First-principles data

Formula, Symmetry, System, Method, Remark, Result
Y2Co3Ge, #194, "(10-10)-oriented surface, film 9.0 angstroms in thickness", r2SCAN meta-GGA, -, surface energy per unit area 1.1 J/m^2
GaBPSb, Cm, "Ge substituting for P (next to 1 B), 1 in 6", r2SCAN meta-GGA, -, mean density of states in a window of roughly ±0.4 eV centred on EF 0.113 states/eV per atom
CaAu2SiS4, #23, -, mBJ, -, reciprocal of the direction-averaged inverse hole effective mass 0.588 m0; median energy of optical transitions 6.611 eV
NbSi, P213, "(001) surface, 10.0 Å film", vdW-DF-cx, doubtful: it includes the strain energy of another functional's geometry, surface energy per unit area 2.3 J/m^2
HfTiSnS6, R3, "sheet, 2 layers", rVV10, -, cleavage energy Ecl 0.4 J/m^2
BeCdSn2As4, #121, -, r2SCAN meta-GGA, -, mean atomic volume 25 Å³ per atom
BaCu2HfSe4, #23, "(100)-oriented surface, film 12.6 angstroms in thickness", r²SCAN+SOC, doubtful: it includes the strain energy of another functional's geometry, surface energy per unit area 0.4 J/m^2
IrSiTe, #14, "(100)-oriented surface, film 11.5 angstroms in thickness", HSEsol, -, conduction band minimum below the vacuum level 4.8 eV